First-principles data

PBE+D3(BJ) gives Al4Se3S (P3m1) (+1% uniaxial strain along [11-20]) a mean atomic volume of 23.9 Å³/atom. PET-OMAD-S (machine-learned potential) gives GST124 (R-3m, rhombohedral) (+1.5% biaxial strain in the (10-10) plane) a mean atomic volume of 29.0 Å³/atom.